{"compound": "zinc-blende aluminum monophosphide", "space_group": "F-43m", "system": "+2% biaxial strain in the (001) plane, other dimensions held", "measured": "unstrained AlP (zincblende, F-43m): smallest direct gap = 3.62 eV (298 K)", "method": "WC", "calculated smallest valence-to-conduction band gap at the same k-point [eV]": 2.753}
{"compound": "rhombohedral GeC (germanium carbide)", "space_group": "R-3m", "system": "+1% uniaxial strain along [1-100]", "method": "DFT-PBEsol", "volume per atom [Å³ per atom]": 12.4}
{"compound": "ZrWGe2", "space_group": "P-6m2", "method": "DFT-PBEsol", "resistivity–mean free path product in the basal plane [10⁻¹⁶ Ω m²]": 9.853, "product of resistivity and electron mean free path along the c direction [10⁻¹⁶ Ω m²]": 11.41}
{"compound": "Al2PAs", "space_group": "P-4m2", "system": "-1% biaxial strain in the (001) plane", "method": "DFT-PBEsol", "C13 [GPa]": 62.15, "C33 [GPa]": 126.1, "C44 [GPa]": 54.91, "energy relative to the unstrained structure [meV per atom]": 1.641, "mean in-plane stress (negative in compression) [GPa]": -1.214, "Voigt-Reuss-Hill Poisson ratio ν_VRH": 0.280}